Formula & System & Functional & Remark & Result \\
\hline
Mo(NH3)Cl3(ad) → Mo(HCl)(NH2)Cl2(ad) step on the Mo/N termination of β-Mo2N(001) & - & optB88-vdW//rev-vdW-DF2 & this method puts whole depositions too far uphill & energy change of the surface reaction, each species adsorbed on its own 1.28 eV \\
a-Al2O3 with 7.2 F/nm² & reaction Al* + 3 F* + 2 NH3(g) → Al vacancy + AlF3(NH3)2(g) at a top Al atom (originally bonded to 2 O and 2 F), 1.11 nm² surface cell & rev-vdW-DF2//r2SCAN+rVV10 & not checked against measurements; one patch of a glass that a learned potential made; the surface is metastable, as it has a lower form & overall reaction energy per removed atom 0.21 eV \\